Crystal & Symmetry & Theory & Result \\
\hline
Ba$_2$HfTiN$_4$ & P4mm & r2SCAN meta-GGA & mean Bader basin volume (Ba) 24.9 Å³; mean Bader basin volume (Hf) 11.5 Å³; mean Bader basin volume (Ti) 8.3 Å³; mean Bader basin volume (N) 16.5 Å³ \\
YZn$_5$ & P6/mmm & r2SCAN meta-GGA & states at the Fermi level per eV per atom of its element (Y 4d) 1.16; states at the Fermi level per eV per atom of its element (Zn 3d) 0.009 \\